| compound | symmetry | case | method | result |
|---|---|---|---|---|
| SrPd<sub>2</sub>Au<sub>4</sub> | #139 | - | PBEsol | N(E) within ~0.2 eV of E<sub>F</sub> 0.368 states/eV per atom; G<sub>VRH</sub> 39.31 GPa; isotropic Young's modulus in the Voigt–Reuss–Hill (VRH) scheme 107.0 GPa; c<sub>11</sub> 171.7 GPa; c<sub>12</sub> 127.4 GPa; c<sub>13</sub> 84.80 GPa |
| CaPtAl | Pbcm | (010) surface, 3.8 Å film | r2SCAN | N(E) within ~0.2 eV of E<sub>F</sub> 0.563 states/eV per atom |
| (10-10)-oriented ZrPdSn surface | #194 | slab thickness = 12.1 Å | r²SCAN+D3(BJ) | N(E) within ~0.2 eV of E<sub>F</sub> 0.699 states/eV per atom |
| MnCo<sub>2</sub>Se<sub>6</sub> | #12 | isolated sheet, 2-layer stack | HISS | N(E) within ~0.2 eV of E<sub>F</sub> 0.278 states/eV per atom; largest on-site spin moment 3.781 μB |
| (10-11)-oriented TaNiSi surface | #166 | slab thickness = 9.9 Å | r2SCAN | N(E) within ~0.2 eV of E<sub>F</sub> 0.665 states/eV per atom |
| Ta<sub>2</sub>NbMo<sub>5</sub> | #139 | - | HSE06 | N(E) within ~0.2 eV of E<sub>F</sub> 0.436 states/eV per atom |
| (010)-oriented PdCu<sub>5</sub>Zn<sub>6</sub> surface | #65 | slab thickness = 11.4 Å | r²SCAN+D3(BJ) | N(E) within ~0.2 eV of E<sub>F</sub> 0.340 states/eV per atom |
| (11-20)-oriented Be<sub>2</sub>Hf surface | #191 | slab thickness = 11.3 Å | r²SCAN+SOC | N(E) within ~0.2 eV of E<sub>F</sub> 0.801 states/eV per atom |